At the PBEsol level, the (0001) surface of Mn3Ge in P63/mmc (8.2 Å film) shows a γ_surf of 2.24 J m-2.
According to LDA, trigonal Mg2AsI in P3m1 (remark: doubtful: it includes the strain energy of another functional's geometry) has a formation energy per atom of -0.89 eV per atom.